{"formula": "dissociation of adsorbed CH3C(CH2)N into adsorbed CH3CN and CH2 on Si-terminated CoSi2(111) with 5.4 preadsorbed N atoms per nm²", "case": "1.12 nm² of surface per periodic cell", "xc": "RPBE//rev-vdW-DF2", "remark": "not checked against measurements; the surface itself rearranges; the layer rearranges into a lower form than its reference; the layer has a lower arrangement that the search missed; may include a further rebuilding of the surface; the layer is metastable", "reaction energy with each species adsorbed separately [eV]": 1.25}
{"formula": "aminated m-HfO2(001) with 3.8 bridging NH2/nm² and 3.8 bridging OH/nm²", "case": "F atom (bonded to B; accepting an H bond from N, accepting an H bond from O) of intact adsorbed BF3, surface coverage 0.95 nm⁻²", "xc": "PBEsol ΔSCF on r2SCAN+rVV10 geometries", "remark": "its lab check passed, but had no case like this; the surface is metastable, as it has a lower form", "EB(F 1s) (adsorbate-free surface E_vac = 0, calibrated to one experimental line) [eV]": 690.68}